Calculated properties

formula & space group & system & method & remark & result & measured \\
\hline
Ge3SSeTe(010) surface & Cm, no. 8 & 6.0-Å-thick slab & DFT-PBE & - & mean distance to the closest neighbouring atom 2.495 angstrom; vertical distance between the film's topmost and bottommost nuclei 4.130 angstrom; shortest interatomic distance 2.221 angstrom & - \\
MgSSeZn & P3m1, no. 156 & - & MACE-MPA-0+D3(BJ) (machine-learned potential) & - & average volume per atom 22.6 Å3/atom & - \\
Co2Pd & Immm & - & vdW-DF & - & average DOS within approximately ±0.2 eV of the Fermi level 1.107 states/eV per atom; avg. Fermi velocity vF 2.825 10⁵ m/s; electron spin polarization in an energy window around EF -77.92 %; maximum atom-resolved spin moment 1.727 μ_B & - \\
CsK3P2O6F2 & Pmn21 & - & DFT-r2SCAN & - & ρ_calc 2.993 g cm⁻³; mean distance to the closest neighbouring atom 1.903 angstrom; unit cell dimension a 6.013 angstrom; b-axis length 7.710 angstrom; c 10.68 angstrom; mean nearest-neighbour (NN) distance of potassium for a coordination number of 7 2.937 angstrom & - \\
ZrTiCl8 & P2 & - & PBE+D2 & - & calculated energy band gap 2.47 eV & - \\
Ti2FeCo & P4/mmm & - & DFT-r2SCAN & doubtful: it includes the strain energy of another functional's geometry & ΔH_mix relative to TiFe (Pm-3m) and TiCo (Pm-3m) 4.650 meV atom⁻¹ & - \\
rock-salt PbSe & Fm-3m & (001) surface, 15.5 Å film & DFT-PBE & - & electron affinity (EA) 3.80 eV & PbSe (Fm-3m): electron affinity = 4.2 eV \\
Mg2S3SeZn2(11-20) surface & P3m1, no. 156 & 7.9-Å-thick slab & PBE0@PBE & - & VBM depth below vacuum 7.21 eV & - \\
PbGeSSe & Pmn21 & (100) surface, 6.1 Å film & revTPSS & - & VBM depth below vacuum 4.41 eV & - \\
ordered Hg0.4Zn0.6S & R3m, no. 160 & - & PET-OMat-S (machine-learned potential) & without LO-TO splitting & highest phonon wavenumber at q = 0 (without LO–TO splitting) 319 cm-1 & - \\
BiMn(11-20) surface & P63/mmc, no. 194 & 8.4-Å-thick slab & WC & - & net spin moment 1.80 Bohr magnetons per atom & - \\
HfN6Nb5 & P-6m2, no. 187 & - & MACE-MPA-0 (machine-learned potential) & - & GH 180.8 GPa; VRH-averaged elastic modulus E 461.4 GPa; elastic modulus C11 581.8 GPa; elastic modulus C12 192.0 GPa; elastic modulus C13 244.0 GPa; elastic modulus C33 565.3 GPa & - \\